hydroxylated anatase TiO2 (001) facet with 4.7 singly coordinated OH groups per nm², Al atom (in AlCl2; bonded to 2 Cl, and to 2 O of the surface) of the adsorbed product of the step O-H* + AlCl3 → O-AlCl2* + HCl, coverage 0.78 × 10¹⁴ cm⁻² by r²SCAN on r²SCAN+rVV10 geometries (remark: the real surface's full reconstruction is left out; the product may have lower forms) -> ground-state Bader charge of Al 2.44 e, QTAIM charge of Al in the presence of the core hole, including the hole's charge 2.78 e, adsorbate Bader electron gain in the core-hole state (overstates charge transfer) 0.28
hydroxylated m-HfO2(001) slab with 7.6 bridge-bonded OH per nm² of surface, Al atom (in CH3AlCl; bonded to C and Cl, and to 3 O of the surface) of the adsorbed product of the step O-H* + AlMe2Cl → O-AlMeCl* + CH4, coverage 0.95 × 10¹⁴ cm⁻² by r²SCAN on r²SCAN+rVV10 geometries (remark: the product may have lower forms) -> ground-state Bader charge of Al 2.42 e, QTAIM charge of Al in the presence of the core hole, including the hole's charge 2.67 e, adsorbate Bader electron gain in the core-hole state (overstates charge transfer) 0.33